Calculated properties

[hybrid DFT (HSE06)] CdHg2S2Se (Cmc21): enthalpy of formation = -0.40 eV/atom
[MS-B86bl] NiCu (Pm-3m): enthalpy of formation = 0.12 eV/atom
[OFR2] NiPd2ZrGe2 (P-4m2, tetragonal) (remark: doubtful: it includes the strain energy of another functional's geometry): enthalpy of formation = -0.31 eV/atom
[DFT-LDA] Cu7Ag (Fm-3m) (remark: doubtful: it includes the strain energy of another functional's geometry): enthalpy of formation = 0.09 eV/atom
[PET-OMat-S+D3(BJ) (machine-learned potential)] ordered Mg0.4Hg0.2Zn0.4Te (I-4m2, tetragonal): enthalpy of formation = -0.48 eV/atom
[DFT (PBEsol)] K2Na2PoSe (P4/nmm): enthalpy of formation = -0.95 eV/atom
[DFT (r2SCAN)] In3Al3As4Bi2 (Cm): enthalpy of formation = -0.28 eV/atom
[SCAN+rVV10] In2Lu (P6/mmm, hexagonal): enthalpy of formation = -0.49 eV/atom